First-principles data

Mo₄Co₂NbTa₂ (C2/m); MACE-MPA-0 (machine-learned potential); V/N: 15.4 Å3/atom
ordered LaP₀.₂As₀.₈ (Immm); GGA-PBEsol; V/N: 28.1 Å3/atom
W₄Mo₂TaNb₂ (C2/m); PET-OMat-S (machine-learned potential); V/N: 16.7 Å3/atom
InVF₃ (C2/m); GGA-PBEsol; V/N: 18.0 Å3/atom
SnTi₂O₆ (P3̄1m); r2SCAN+D3(BJ)-ATM; V/N: 10.7 Å3/atom
La₃As₂S (P3̄m1); GGA-PBEsol; V/N: 27.2 Å3/atom
Co₅NiPt₄ (Cmmm); PET-OMat-S (machine-learned potential); V/N: 12.9 Å3/atom
Zn₂PtCa (R3m); PET-OMat-S (machine-learned potential); V/N: 21.1 Å3/atom